Computed values

Formula; System; Theory; Remark; Result
vacuum-separated ZrO2 (100) slab containing 5 cation planes and constructed from the cubic structure (space group Fm-3m); both faces clean, not allowed to lower its symmetry; r2SCAN+rVV10; "not checked against measurements; keeps its phase only while its symmetry is held"; "ECoN in cation layer 1 from the surface (mean of both sides) 5.1; ECoN in cation layer 2 from the surface (mean of both sides) 7.2; ECoN in cation layer 3 from the surface (mean of both sides) 7.8"
unsupported 6-cation-layer HfO2 (010) slab cleaved from the monoclinic P21/c phase; HCl adsorbed on both faces, 2 per 26 Å² on each; r2SCAN+rVV10; not checked against measurements; "ECoN in cation layer 1 from the surface (mean of both sides) 6.8; ECoN in cation layer 2 from the surface (mean of both sides) 6.8; ECoN in cation layer 3 from the surface (mean of both sides) 6.7"
a free-standing (001) film of 6 cation layers cut from polar orthorhombic (Pca21) Hf0.5Zr0.5O2; polar axis c, Hf and Zr in alternate planes, with 1 × (Cl⁻ added on the positive face and H⁺ added on the negative face) per 26 Å² cell; r2SCAN+rVV10; not checked against measurements; "ECN of cation layer 1 from the P+ surface 5.4; ECN of cation layer 2 from the P+ surface 7.0; ECN of cation layer 3 from the P+ surface 6.8; ECN of cation layer 4 from the P+ surface 6.8; ECN of cation layer 5 from the P+ surface 6.7; ECN of cation layer 6 from the P+ surface 5.7"